First-principles data

compound & space group & system & functional & atomic volume [A^3/atom] \\
\hline
CdNiOS & P4/nmm & - & PBEsol & 14.9 \\
ordered Si$_{0.5}$Ge$_{0.5}$Cl$_{2}$ & Pmn2$_{1}$ & biaxial ε$_{∥}$ = +1%, (100) plane & HSE06+D3 & 31.0 \\